First-principles data

| Formula | Space group | Theory | Result |
|---|---|---|---|
| Ca3(BO3)2 | No. 167 | PBEsol, quasi-harmonic to first order | mean linear thermal expansivity at 300 K calculated with the PBEsol functional 17.5 ppm/K; mean linear CTE (300–1000 K, PBEsol) 19.1 ppm/K; mode-averaged Grüneisen parameter at 300 K calculated with the PBEsol functional 1.68; α_V B_T (300 K, PBEsol) 4.18 MPa/K |
| Li6BeO4 | No. 186 | PBEsol, quasi-harmonic to first order | mean linear thermal expansivity at 300 K calculated with the PBEsol functional 18.3 ppm/K; mode-averaged Grüneisen parameter at 300 K calculated with the PBEsol functional 1.26; α_V B_T (300 K, PBEsol) 4.73 MPa/K |